Computed values

Compound; Space group; Functional; Mean atomic volume [Å³/atom]
monoclinic Cu2B2SeS3; C2; DFT-r2SCAN; 14.7
TiMoC2; R-3m; DFT-PBEsol; 10.0
trigonal Hg7Mg2; P-3m1; DFT-r2SCAN; 23.4
monoclinic HgMg5O6; C2/m; DFT-r2SCAN; 10.2